DFT results

formula & symmetry & functional & result \\
\hline
C20H36BrCuN4 & I-4m2 & r2SCAN+rVV10 & absolute value of the nuclear quadrupole coupling constant of copper 0.622 MHz; highest zero-field quadrupole resonance frequency of the Cu nuclei 0.311 MHz; Br-site V$_{zz}$ -2.19 ×10²¹ V/m²; EFG asymmetry parameter η at the Br site 0.00; absolute value of the nuclear quadrupole coupling constant of bromine 16.4 MHz; highest zero-field quadrupole resonance frequency of the Br nuclei 8.19 MHz \\
V8Al4C3N & P-3m1 & r2SCAN & R at λ = 450 nm 48 %; R at λ = 550 nm 46 %; R at λ = 633 nm 41 %; R at λ = 650 nm 40 % \\